First-principles data

Mo2P3 (C2/m) by r2SCAN meta-GGA → avg. NN distance at the Mo site (6 neighbors) 2.458 Å
HfZr2MoTe8 (C2/m) by r2SCAN+rVV10 → avg. NN distance at the Mo site (6 neighbors) 2.793 Å
ZrMoSe2Te2 (P2/m) by r2SCAN+rVV10 → avg. NN distance at the Mo site (6 neighbors) 2.725 Å
Ba2PbMoO6 (C2/m) by HSE06 hybrid DFT → avg. NN distance at the Mo site (6 neighbors) 1.916 Å